We ran GGA-PBEsol on TiPdSi (No. 62) and found that its formation energy is -0.93 eV/atom.

When Cd substituting for Au in Au2Pd3Sn2 (C2/m) (1 in 8) is calculated with r²SCAN+SOC (remark: doubtful: it includes the strain energy of another functional's geometry), the substitution energy is -0.19 eV.

When a two-dimensional (2D) nanosheet of BiTe₂ (No. 12) (2-layer) is calculated with HISS, the theoretical band gap is 1.22 eV.

We ran rev-vdW-DF2 on the TiIr₅(100) surface (No. 65) (slab thickness = 7.6 Å) (remark: doubtful: it includes the strain energy of another functional's geometry) and found that its surface energy is 3.37 J/m2.

We ran rev-vdW-DF2 on the TaNb₂(001) surface (No. 139) (slab thickness = 9.8 Å) and found that its work function is 3.80 eV.

We ran r²SCAN on CsAcS₂ (No. 166) and found that its volume is 35.3 Å³/atom.

We ran EV93 on a neutral interstitial O atom (Oᵢ) in Sc₂MnPt₉ (No. 123) (24 atoms/cell) and found that its density of states within about 0.4 eV of the Fermi level is 0.661 states/eV per atom, its spin polarisation near the Fermi level is 10.34 %, its net spin moment of the cell is 8.839 μB and its largest spin moment on one atom is 3.834 μB.

When a (001) slab of Pd₄Ni (slab thickness ca. 9 Å, Miller indices {100} referred to the underlying cubic lattice) is calculated with PBEsol+SOC, the theoretical band gap is 0.00 eV.

When the (100) surface of GaAl2BN4 (I-4) (6.3 Å film) is calculated with mTASK (remark: doubtful: a missing or small moment may come from starting with too little spin, or none), the work function is 5.64 eV.

We ran HSE on Fe₂Hf₃Si₄ (No. 12) and found that its density of states within about 0.2 eV of the Fermi level is 0.247 states/eV per atom.

We ran GGA-PBEsol on the BaGdO₃(101̄0) surface (No. 167) (slab thickness = 7.1 Å) and found that its surface energy is 1.00 J/m2.

We ran DFT-LDA on a neutral In-on-N antisite (In_N) in Mg₆In₂N (No. 225) (72 atoms/cell) and found that its density of states within about 0.4 eV of the Fermi level is 0.372 states/eV per atom.

We ran r²SCAN+D3(BJ) on a sheet of HfSSe (C2/m) (2 layers) and found that its electron affinity is 5.12 eV.

When neutral interstitial Bi (Biᵢ) in In₁₀Sn₄Bi (No. 87) (30 atoms/cell) is calculated with BEEF-vdW, the density of states within about 0.4 eV of the Fermi level is 0.492 states/eV per atom.

When Ge substituting for Sb in In4PAsSb2 (P-4m2) (1 in 8) is calculated with HSE, the theoretical gap between filled and empty levels is 0.000 eV.

When a two-dimensional (2D) nanosheet of AgHS (No. 39) (2-layer) is calculated with HSE06+D3, the theoretical band gap is 3.40 eV.

We ran HSE on Cs₄Sn₂Br₃ClI₄ (No. 12) and found that its theoretical band gap is 1.83 eV.

When the Ca₄FeO₅(100) surface (No. 87) (slab thickness = 7.3 Å) is calculated with r²SCAN, the theoretical band gap is 0.55 eV.

When the ZnAs₂(001) surface (No. 96) (slab thickness = 4.8 Å) is calculated with PET-OMAD-S (machine-learned potential), the surface energy is 0.41 J/m2.

We ran EV93 on the (11-20) surface of YSiO (R-3m) (5.6 Å film) (remark: doubtful) and found that its work function is 3.08 eV.

When Ta₄Rh₅In (No. 123) is calculated with r²SCAN+SOC, the theoretical band gap is 0.00 eV.

We ran r²SCAN on Ag3In4Sn (P3m1) (remark: doubtful) and found that its density of states within about 0.4 eV of the Fermi level is 0.357 states/eV per atom.

We ran rVV10 on a two-dimensional (2D) nanosheet of YZnPS (No. 166) (2-layer) and found that its electron affinity is 5.33 eV.

We ran PET-OMat-S (machine-learned potential) on the MgHfNiZn(110) surface (No. 216) (slab thickness = 4.4 Å) and found that its surface energy is 1.27 J/m2.